First-principles data

According to HSE06, Ni on the Pt site (Ni_Pt) in Ir2Pt (I4/mmm, tetragonal) (substitution level 1/9) has a DOS within ~0.4 eV of E_F of 0.786 states/eV per atom, a spin polarization near the Fermi level of 5.01 % and a largest local magnetic moment (spin contribution) of 1.248 Bohr magnetons.
At the HLE17 level, a neutral Ti vacancy (site 1 of 2) in Zr2Ti2CrN5 (I4mm) (50-atom cell) (remark: not the ground state) shows a DOS within ~0.4 eV of E_F of 0.362 states/eV per atom, a spin polarization near the Fermi level of 10.82 % and a largest local magnetic moment (spin contribution) of 3.428 Bohr magnetons.
According to r2SCAN+rVV10, Sb on the As site (Sb_As) (site 3 of 3) in Y2CoNi3As4 (C222, orthorhombic) (substitution level 1/12) has a DOS within ~0.4 eV of E_F of 0.333 states/eV per atom, a spin polarization near the Fermi level of 2.75 %, a total magnetic moment per cell of 4.536 Bohr magnetons and a largest local magnetic moment (spin contribution) of 1.406 Bohr magnetons.
According to r²SCAN, neutral Zn on the Sn site (Zn_Sn) in BaSrZn2Sn2 (P-3m1, trigonal) (24 atoms per supercell) has a DOS within ~0.4 eV of E_F of 0.340 states/eV per atom.
At the HSE06 level, neutral Zr on the Hf site (Zr_Hf) in HfZrCS (R3m, rhombohedral) (28 atoms per supercell) (remark: doubtful) shows a DOS within ~0.4 eV of E_F of 0.139 states/eV per atom.
According to PBEsol, a neutral Zr vacancy defect (v_Zr) in HfZrFe4 (F-43m, cubic) (24 atoms per supercell) has a DOS within ~0.4 eV of E_F of 0.945 states/eV per atom, a spin polarization near the Fermi level of -2.37 %, a total magnetic moment per cell of 23.13 Bohr magnetons and a largest local magnetic moment (spin contribution) of 1.836 Bohr magnetons.
At the PBEsol level, Pt on the Fe site (Pt_Fe) (next to 4 Fe and 4 Ga) in Fe3Co3Ga2 (Pmmm, orthorhombic) (8.33% Pt-doped) shows a DOS within ~0.4 eV of E_F of 0.722 states/eV per atom, a spin polarization near the Fermi level of -18.88 %, a total magnetic moment per cell of 38.9 Bohr magnetons and a largest local magnetic moment (spin contribution) of 2.732 Bohr magnetons.
At the SOGGA level, TiTa2NiAl8 (Fmmm, orthorhombic) shows a DOS within ~0.4 eV of E_F of 0.500 states/eV per atom.
At the mTASK level, Sc4CTeS (Imma, orthorhombic) shows a DOS within ~0.4 eV of E_F of 0.533 states/eV per atom.
At the MS-PBEl level, NbAsTe (C2/m, monoclinic) shows a DOS within ~0.4 eV of E_F of 0.606 states/eV per atom.
At the MVS level, neutral Ba on the Mg site (Ba_Mg) in Ba2SrMgO (P4/mmm, tetragonal) (30 atoms per supercell) shows a DOS within ~0.4 eV of E_F of 0.747 states/eV per atom.
According to MS-B86bl, Ag substituting for Ru in Ta2RuCo5 (Cmmm) (1 in 4) has a DOS within ~0.4 eV of E_F of 0.813 states/eV per atom.
According to r2SCAN+rVV10, Ni on the Pd site (Ni_Pd) in SrCa2Pd2 (P4/mbm, tetragonal) (substitution level 1/12) has a DOS within ~0.4 eV of E_F of 0.417 states/eV per atom.
At the r2SCAN-L level, Sc5Ag4In (P4/mmm, tetragonal) shows a DOS within ~0.4 eV of E_F of 0.952 states/eV per atom.
At the r²SCAN level, Bi on the As site (Bi_As) (site 1 of 2) in Sc4As3Te (P63/mmc, hexagonal) (16.7% Bi-doped) shows a DOS within ~0.4 eV of E_F of 0.368 states/eV per atom.
At the r²SCAN level, Ta5NbN3 (R3, rhombohedral) shows a DOS within ~0.4 eV of E_F of 0.408 states/eV per atom.
At the r²SCAN level, BaInO3 (Pm-3m, cubic) shows a DOS within ~0.4 eV of E_F of 0.882 states/eV per atom.
According to optPBE-vdW, a neutral Bi interstitial in Ir2BiO6 (P-31m) (27-atom cell) (remark: not the ground state) has a DOS within ~0.4 eV of E_F of 0.595 states/eV per atom, a spin polarization near the Fermi level of -9.53 %, a total magnetic moment per cell of 2.588 Bohr magnetons and a largest local magnetic moment (spin contribution) of 0.429 Bohr magnetons.
According to SOGGA11, CoPtPdCu (P4mm, tetragonal) has a DOS within ~0.4 eV of E_F of 0.969 states/eV per atom, a spin polarization near the Fermi level of -48.85 % and a largest local magnetic moment (spin contribution) of 1.961 Bohr magnetons.
According to LDA, a neutral Ti vacancy defect (v_Ti) in TiSiGe (Fdd2, orthorhombic) (36 atoms per supercell) has a DOS within ~0.4 eV of E_F of 0.436 states/eV per atom.
At the optPBE-vdW level, Mn23C6 (Fm-3m, cubic) (remark: doubtful) shows a DOS within ~0.4 eV of E_F of 1.108 states/eV per atom, a spin polarization near the Fermi level of 7.31 % and a largest local magnetic moment (spin contribution) of 2.539 Bohr magnetons.
According to mBEEF, P on the N site (P_N) in LaVN2 (P31, trigonal) (substitution level 1/18) has a DOS within ~0.4 eV of E_F of 0.616 states/eV per atom.
According to r2SCAN+rVV10, Mo on the Zn site (Mo_Zn) in Ti2ZnN MAX phase (substitution level 1/8) has a DOS within ~0.4 eV of E_F of 0.584 states/eV per atom.
According to HSE06, Li on the Zn site (Li_Zn) in SrIrZn2 (P63/mmc, hexagonal) (substitution level 1/16) (remark: doubtful: this method may have relaxed the cell to another structure than the given one) has a DOS within ~0.4 eV of E_F of 0.412 states/eV per atom.
At the r²SCAN level, Au on the Nb site (Au_Nb) (site 2 of 2) in NbIr (Pmma, orthorhombic) (substitution level 1/12) shows a DOS within ~0.4 eV of E_F of 0.719 states/eV per atom.
According to r²SCAN, Ti7C2N5 (R-3m, rhombohedral) has a DOS within ~0.4 eV of E_F of 0.357 states/eV per atom.
According to EV93, Co7Ge3Si (P3m1, trigonal) has a DOS within ~0.4 eV of E_F of 1.093 states/eV per atom, a spin polarization near the Fermi level of -35.16 % and a largest local magnetic moment (spin contribution) of 1.173 Bohr magnetons.
At the HSE06 level, Ce2CuPtIn (Pmc21, orthorhombic) (remark: doubtful: the average over energy may be far from the value at the Fermi level itself, and can even change the other way) shows a DOS within ~0.4 eV of E_F of 1.162 states/eV per atom.
According to vdW-DF3-opt1, Ga on the Al site (Ga_Al) in Ti2WAl (P4/mmm, tetragonal) (substitution level 1/8) has a DOS within ~0.4 eV of E_F of 0.670 states/eV per atom.
At the v2-sregTM level, a neutral Ir vacancy defect (v_Ir) in Sr2Ir2GaSi (P4mm, tetragonal) (24 atoms per supercell) shows a DOS within ~0.4 eV of E_F of 0.522 states/eV per atom.
According to r2SCAN+rVV10, Sb on the Ta site (Sb_Ta) (site 2 of 2) in Ta2NbWS8 (P3m1, trigonal) (substitution level 1/6) has a DOS within ~0.4 eV of E_F of 0.457 states/eV per atom.
At the HSE06 level, Y2IrRh3Ge4 (C222, orthorhombic) shows a DOS within ~0.4 eV of E_F of 0.308 states/eV per atom.